[B3LYP-D4/C-PCM with 12 explicit outer waters] aqueous [Ga(NH₃)(H₂O)₅]³⁺ ion, octahedral coordination, spin singlet: d_av(Ga–N_ammine) = 2.039 Å, mean gallium–oxygen distance for inner-sphere water ligands = 2.018 Å, number of solute–H···OH₂ hydrogen bonds to the outer waters = 12, total number of HBs accepted from the outer solvating waters = 3